Calculated properties

Task: estimate the r²SCAN result for RuRh in P-6m2, #187.
Answer: Debye temperature from elastic constants 481.7 K

Task: estimate the PBEsol result for Cu₂CdGeS₂Te₂ in Fmm2, #42.
Answer: Debye temperature from elastic constants 237.3 K

Q: What does PET-OMat-S (machine-learned potential) give for Cs₂RbWO₃F₃ in R3, #146?
A: The Debye temperature from elastic constants is 205.2 K.

Task: estimate the PBEsol result for BeCd₂ZnSe₄ in R3m, #160.
Answer: Debye temperature from elastic constants 228.0 K

Task: estimate the PBEsol result for ZnHgSn₂O₆ in R3, #146.
Answer: Debye temperature from elastic constants 431.0 K

Task: estimate the PBEsol result for Ba2NiCu in R3m.
Answer: Debye temperature from elastic constants 125.0 K

Q: What does PBEsol give for CsBrF₂ in R-3m, #166?
A: The Debye temperature from elastic constants is 151.7 K.

Q: What does PBEsol give for In₃AlSbAs₃ in Amm2, #38?
A: The Debye temperature from elastic constants is 243.5 K.

Task: estimate the N12 result for CuAl2AsS2 in I-4m2.
Answer: Debye temperature from elastic constants 397.9 K

Q: What does PBEsol give for NbIrZn in P-6m2, #187?
A: The Debye temperature from elastic constants is 309.6 K.

Q: What does PBEsol give for Ca₃SrTa₂O₉ in P6₃/m, #176?
A: The Debye temperature from elastic constants is 393.1 K.

Q: What does PBEsol give for Zn4TaNbN6 in C2?
A: The Debye temperature from elastic constants is 411.2 K.

Task: estimate the optB88-vdW result for TlCdRhCl₆ in P312, #149.
Answer: Debye temperature from elastic constants 147.4 K

Task: estimate the PET-OMAD-S (machine-learned potential) result for In4Al3P6Sb in Cm.
Answer: Debye temperature from elastic constants 315.8 K

Q: What does PBEsol give for Sc3In2Al2N7 in R-3m?
A: The Debye temperature from elastic constants is 739.8 K.

Q: What does MACE-MPA-0 (machine-learned potential) give for In₃VNi₂Se₆ in P-62m, #189?
A: The Debye temperature from elastic constants is 170.2 K.